First-principles data

formula	symmetry	case	method	remark	result
Ti$_{3}$MoRu$_{2}$	P4/mmm	Au incorporated on the Ru sublattice, 1 in every 8 substituted	r²SCAN	-	substitution energy 0.82 eV
La$_{3}$Y$_{3}$ScSe$_{8}$	R$\bar{3}$m	neutral Sc antisite on the Se site (5-fold site), vs. pure elements, 30 atoms/cell	BEEF-vdW	doubtful: it includes the strain energy of another functional's geometry	defect formation energy 4.18 eV
ordered Zn$_{0.25}$Cd$_{0.75}$S$_{0.25}$Se$_{0.25}$Te$_{0.5}$	Pm	-	SevenNet-l3i5 (machine-learned potential)	-	shear modulus (Hill average) 14.64 GPa; Young's modulus (Hill average) 39.43 GPa; highest zone-centre vibration of the computed cell 238.4 cm⁻¹; energy of mixing from Cd4SSeTe2 and Zn4SSeTe2 in the Amm2 structure 9.877 meV/atom; Poisson's ratio (Hill average) 0.346; longitudinal speed of sound in a polycrystal 3.436 km/s
CaMg2Ir	Cmcm	(100) surface, 10.6 Å film	v2-sregTM	doubtful	density of states within about 0.2 eV of the Fermi level 0.508 states/eV per atom